Task: estimate the r²SCAN result for the (001) surface of HfTa5W6 (Immm) (20.5 Å film).
Answer: average nearest-neighbor distance 2.770 Å, extent of the slab's atomic coordinates along the surface normal 18.27 Å and shortest nearest-neighbor distance 2.736 Å

Task: estimate the r²SCAN result for the intermetallic HfAuAg (100) surface (P4/nmm) (8.6 Å film).
Answer: average nearest-neighbor distance 2.790 Å, extent of the slab's atomic coordinates along the surface normal 7.025 Å and shortest nearest-neighbor distance 2.742 Å

Q: What does HSE give for the (001) surface of Hg3ZrSe2Br6 (P21/c) (20.3 Å film)?
A: The average nearest-neighbor distance is 2.555 Å, the extent of the slab's atomic coordinates along the surface normal is 18.54 Å and the shortest nearest-neighbor distance is 2.445 Å.

Task: estimate the r²SCAN result for the (11-20) surface plane of BaMoF6 (barium molybdenum fluoride) (R-3m) (7.5 Å film).
Answer: average nearest-neighbor distance 2.051 Å, extent of the slab's atomic coordinates along the surface normal 6.442 Å and shortest nearest-neighbor distance 1.905 Å

Task: estimate the r²SCAN result for the intermetallic TaSn2 (100) surface (Fddd) (7.0 Å film).
Answer: average nearest-neighbor distance 2.797 Å, extent of the slab's atomic coordinates along the surface normal 5.856 Å and shortest nearest-neighbor distance 2.663 Å

Q: What does r²SCAN give for the intermetallic TiWCu (100) surface (P4/nmm) (6.3 Å film)?
A: The average nearest-neighbor distance is 2.539 Å, the extent of the slab's atomic coordinates along the surface normal is 4.653 Å and the shortest nearest-neighbor distance is 2.485 Å.

Task: estimate the r²SCAN result for the intermetallic TiMo3 (010) surface (P2_1/m) (6.6 Å film).
Answer: average nearest-neighbor distance 2.634 Å, extent of the slab's atomic coordinates along the surface normal 4.452 Å and shortest nearest-neighbor distance 2.587 Å

Q: What does r²SCAN give for the intermetallic Ti6RhCu (100) surface (I4/mmm) (8.5 Å film)?
A: The average nearest-neighbor distance is 2.609 Å, the extent of the slab's atomic coordinates along the surface normal is 6.414 Å and the shortest nearest-neighbor distance is 2.521 Å.

Task: estimate the r²SCAN result for the intermetallic Ag2Cu7 (100) surface (C2/m) (5.2 Å film).
Answer: average nearest-neighbor distance 2.512 Å, extent of the slab's atomic coordinates along the surface normal 3.505 Å and shortest nearest-neighbor distance 2.466 Å

Task: estimate the GGA-PBEsol result for a slab cut parallel to the (11-20) plane of V3PO7 (about 8 Å thick (on the ordered crystal's own axes), with Ti for the outermost V).
Answer: average nearest-neighbor distance 1.679 Å, z_max − z_min of the atomic positions 9.233 Å and first-neighbor distance from a substitutional site to the film's host atoms 1.607 Å

Q: What does HSE give for the (110) surface of Pb5Se4Te (I4/mmm) (12.4 Å film)?
A: The average nearest-neighbor distance is 2.901 Å, the extent of the slab's atomic coordinates along the surface normal is 9.915 Å and the shortest nearest-neighbor distance is 2.842 Å.

Q: What does r²SCAN give for the intermetallic LaPd2Ga (10-10) surface (P6_3/mmc) (3.8 Å film)?
A: The average nearest-neighbor distance is 2.615 Å, the extent of the slab's atomic coordinates along the surface normal is 2.531 Å and the shortest nearest-neighbor distance is 2.610 Å.

Q: What does r²SCAN give for the (11-20) surface of Sc2ZrO (P63/mmc) (6.3 Å film)?
A: The average nearest-neighbor distance is 2.340 Å, the extent of the slab's atomic coordinates along the surface normal is 4.726 Å and the shortest nearest-neighbor distance is 2.058 Å.

Q: What does HSE give for the (100) surface of TiSiO4 (P-421m) (8.7 Å film)?
A: The average nearest-neighbor distance is 1.756 Å, the extent of the slab's atomic coordinates along the surface normal is 8.400 Å and the shortest nearest-neighbor distance is 1.696 Å.

Q: What does r²SCAN give for the intermetallic La2PdGa (110) surface (P4/mmm) (5.1 Å film)?
A: The average nearest-neighbor distance is 2.887 Å, the extent of the slab's atomic coordinates along the surface normal is 2.830 Å and the shortest nearest-neighbor distance is 2.824 Å.

Task: estimate the r²SCAN result for the intermetallic W8Ru (110) surface (I4/mmm) (13.3 Å film).
Answer: average nearest-neighbor distance 2.681 Å, extent of the slab's atomic coordinates along the surface normal 11.07 Å and shortest nearest-neighbor distance 2.643 Å

Task: estimate the r²SCAN result for the intermetallic Mn6Ga5Al (010) surface (Cmmm) (11.4 Å film).
Answer: average nearest-neighbor distance 2.655 Å, extent of the slab's atomic coordinates along the surface normal 9.754 Å and shortest nearest-neighbor distance 2.634 Å

Q: What does r2SCAN+rVV10 give for a two-dimensional structure of stannous sulfide (Cmc2_1) (1 layer)?
A: The average nearest-neighbor distance is 2.569 Å, the z_max − z_min of the atomic positions is 2.961 Å, the lattice parameter a is 3.963 Å and the lattice constant b is 4.341 Å.

Task: estimate the r²SCAN result for the intermetallic ZrAuGa (110) surface (Pnma) (6.9 Å film).
Answer: average nearest-neighbor distance 2.605 Å, extent of the slab's atomic coordinates along the surface normal 5.940 Å and shortest nearest-neighbor distance 2.511 Å

Task: estimate the r²SCAN result for the intermetallic LaIr2Al3 (110) surface (Cmcm) (6.2 Å film).
Answer: average nearest-neighbor distance 2.562 Å, extent of the slab's atomic coordinates along the surface normal 5.897 Å and shortest nearest-neighbor distance 2.442 Å

Task: estimate the r²SCAN result for the (100) surface of Pd7Ni5 (C2/m) (5.4 Å film).
Answer: average nearest-neighbor distance 2.523 Å, extent of the slab's atomic coordinates along the surface normal 3.832 Å and shortest nearest-neighbor distance 2.430 Å

Q: What does r²SCAN give for the intermetallic V8Cr (100) surface (I4/mmm) (13.3 Å film)?
A: The average nearest-neighbor distance is 2.495 Å, the extent of the slab's atomic coordinates along the surface normal is 11.55 Å and the shortest nearest-neighbor distance is 2.406 Å.

Q: What does HSE give for the Ga2AlBAs4 (010) surface (Cm) (3.8 Å film)?
A: The average nearest-neighbor distance is 2.204 Å, the extent of the slab's atomic coordinates along the surface normal is 3.063 Å and the shortest nearest-neighbor distance is 1.981 Å.

Task: estimate the r²SCAN result for the YPo (10-10) surface (Fm-3m) (5.1 Å film).
Answer: average nearest-neighbor distance 3.165 Å, extent of the slab's atomic coordinates along the surface normal 4.309 Å and shortest nearest-neighbor distance 3.103 Å

Task: estimate the r²SCAN result for the intermetallic Sr2Ca4La (11-20) surface (P3m1) (5.8 Å film).
Answer: average nearest-neighbor distance 3.754 Å, extent of the slab's atomic coordinates along the surface normal 4.611 Å and shortest nearest-neighbor distance 2.856 Å

Task: estimate the r²SCAN result for the intermetallic WRh2Cu (100) surface (I4/mmm) (3.9 Å film).
Answer: average nearest-neighbor distance 2.536 Å, extent of the slab's atomic coordinates along the surface normal 2.410 Å and shortest nearest-neighbor distance 2.515 Å

Q: What does r²SCAN give for the (110) surface of Au2AgAl (P4/mmm) (4.4 Å film)?
A: The average nearest-neighbor distance is 2.706 Å, the extent of the slab's atomic coordinates along the surface normal is 2.322 Å and the shortest nearest-neighbor distance is 2.651 Å.

Task: estimate the r²SCAN result for the intermetallic BaMg2Ag2Ga2 (10-11) surface (R-3m) (11.6 Å film).
Answer: average nearest-neighbor distance 2.766 Å, extent of the slab's atomic coordinates along the surface normal 10.47 Å and shortest nearest-neighbor distance 2.554 Å

Task: estimate the GGA-PBEsol result for the (110) surface of Hf4ZrCo5 (P4/mmm) (6.6 Å film).
Answer: average nearest-neighbor distance 2.609 Å, extent of the slab's atomic coordinates along the surface normal 4.561 Å and shortest nearest-neighbor distance 2.511 Å

Task: estimate the r²SCAN result for the (100) surface plane of CaCu2As2 (calcium copper arsenide) (P4/nmm) (4.1 Å film).
Answer: average nearest-neighbor distance 2.497 Å, extent of the slab's atomic coordinates along the surface normal 2.830 Å and shortest nearest-neighbor distance 2.358 Å

Task: estimate the GGA-PBEsol result for the intermetallic CrFe2Al (110) surface (P4/mmm) (5.9 Å film) (remark: doubtful).
Answer: average nearest-neighbor distance 2.358 Å, extent of the slab's atomic coordinates along the surface normal 4.393 Å and shortest nearest-neighbor distance 2.281 Å

Q: What does r²SCAN give for the In5N4P (11-20) surface (R3m) (7.2 Å film)?
A: The average nearest-neighbor distance is 2.148 Å, the extent of the slab's atomic coordinates along the surface normal is 7.008 Å and the shortest nearest-neighbor distance is 2.066 Å.